{"formula": "substitutional C on the Si site near the SiO2/4H-SiC(11-20) interface", "case": "at a depth of 2.1 Å in amorphous SiO2 from interface 2, 4-fold coordinated by O", "xc": "TASK", "remark": "one site in one model; not converged with the cell's size; the same calculation in HSE06 missed its lab check", "trap energy E_T − E_V for the +2/+1 transition, with E_V of 4H-SiC [eV]": 0.05}